Simulation summary

At the PET-OMat-S (machine-learned potential) level, CoPdNi [P-3m1] shows a Voigt–Reuss–Hill shear modulus of 78.99 GPa, a Young's modulus E in the Hill approximation of 206.9 GPa, an elastic stiffness constant C11 of 310.8 GPa, an elastic stiffness constant C12 of 132.7 GPa, an elastic stiffness constant C13 of 103.8 GPa and an elastic stiffness constant C33 of 326.9 GPa.

According to PET-OMAD-S (machine-learned potential), tetragonal ordered Si2.5Ge0.5C [P-42m] has a Voigt–Reuss–Hill shear modulus of 68.34 GPa, a Young's modulus E in the Hill approximation of 173.8 GPa, a ν (Hill average) of 0.272, a Vickers hardness (empirical model) of 10.32 GPa, a longitudinal wave velocity of the polycrystalline aggregate of 8.088 km s⁻¹ and a shear sound speed (polycrystalline) of 4.530 km s⁻¹.

At the PET-OMat-S (machine-learned potential) level, FeCo3Ni4B4 [Amm2] shows a Voigt–Reuss–Hill shear modulus of 110.2 GPa, a Young's modulus E in the Hill approximation of 288.9 GPa, a highest Gamma-point phonon wavenumber of the calculated cell of 542.0 cm⁻¹, a ΔH_mix relative to FeNiB (Fmmm) and CoNiB (Fmmm) of -1.949 meV atom⁻¹, a ν (Hill average) of 0.310 and a longitudinal wave velocity of the polycrystalline aggregate of 7.024 km s⁻¹.

At the PET-MAD-S 1.6 (machine-learned potential) level, monoclinic ordered Cd0.5Zn0.375Hg0.125Se [Cm] shows a Voigt–Reuss–Hill shear modulus of 19.13 GPa, a Young's modulus E in the Hill approximation of 51.11 GPa, a highest Gamma-point phonon wavenumber of the calculated cell of 208.5 cm⁻¹ and a ΔH_mix relative to CdHgSe2 (Pmn21) and CdZnSe2 (Pmn21) of 3.716 meV atom⁻¹.

According to PBE, rhombohedral ordered Ga0.5Al0.5P [R3m] has a Voigt–Reuss–Hill shear modulus of 49.24 GPa, a Young's modulus E in the Hill approximation of 122.6 GPa, an elastic stiffness constant C11 of 155.1 GPa, an elastic stiffness constant C12 of 48.08 GPa, an elastic stiffness constant C13 of 37.90 GPa and an elastic stiffness constant C33 of 163.3 GPa.

At the MACE-MPA-0+D3(BJ) (machine-learned potential) level, Al4AsP3 [P-43m] shows a Voigt–Reuss–Hill shear modulus of 42.25 GPa, a Young's modulus E in the Hill approximation of 111.2 GPa, a highest Gamma-point phonon wavenumber of the calculated cell of 419.1 cm⁻¹, a ΔH_mix relative to AlP (F-43m) and AlAs (F-43m) of 3.331 meV atom⁻¹, a ν (Hill average) of 0.315 and a Vickers hardness (empirical model) of 6.380 GPa.

According to PBE, tetragonal ordered Zn0.5Cd0.5O [P-4m2] (remark: doubtful) has a Voigt–Reuss–Hill shear modulus of 26.57 GPa, a Young's modulus E in the Hill approximation of 73.72 GPa, a ν (Hill average) of 0.387, a longitudinal wave velocity of the polycrystalline aggregate of 4.888 km s⁻¹, a shear sound speed (polycrystalline) of 2.098 km s⁻¹ and a Debye temperature from elastic constants of 290.0 K.

According to PET-OMAD-S (machine-learned potential), monoclinic Ga4Al2As3NP2 [C2] has a Voigt–Reuss–Hill shear modulus of 44.28 GPa, a Young's modulus E in the Hill approximation of 112.6 GPa, a highest Gamma-point phonon wavenumber of the calculated cell of 572.2 cm⁻¹, a ΔH_mix relative to Ga2AlAs2P (I-4m2) and Ga2AlN2P (I-4m2) of 45.98 meV atom⁻¹, a ν (Hill average) of 0.271 and a Vickers hardness (empirical model) of 6.686 GPa.